Simulation summary

CsCl-type CaTl, (221) surface plane by r2SCAN+rVV10 → vacuum work function 3.23 eV
ScNi₄As₂ (P4₂/mnm), (210) surface plane, spin-restricted by DFT (r2SCAN) → vacuum work function 3.99 eV
ScCoNiSi3 (I4/mmm), (001) surface, no spin by DFT (r2SCAN) → vacuum work function 5.21 eV
Sc₅Al₃ (C2/m), (132̄) surface plane by DFT (r2SCAN) → vacuum work function 3.52 eV
Th₃C₂O (Immm), (001) surface plane by r2SCAN+rVV10 → vacuum work function 2.15 eV
Nb3Mo (Fm-3m), (331) surface by DFT (r2SCAN) → vacuum work function 4.13 eV
RhZn₄ (I4/m), (231) surface plane by DFT (r2SCAN) → vacuum work function 4.46 eV
In₂Zr₅N₃ (R3̄m), (011̄2) surface plane by DFT (r2SCAN) → vacuum work function 3.48 eV
W₅N₆ (P6₃/mcm), (112̄3) surface plane by DFT (r2SCAN) → vacuum work function 4.15 eV
Ni3PtAl4 (P4/mmm), (001) surface, no spin by DFT (r2SCAN) → vacuum work function 4.93 eV
Ti₂Nb₃Mo₄ (P3̄m1), (0001) surface plane by r2SCAN+rVV10 → vacuum work function 3.87 eV
Dy₅P₄S (I4/m), (001) surface plane by DFT (r2SCAN) → vacuum work function 3.36 eV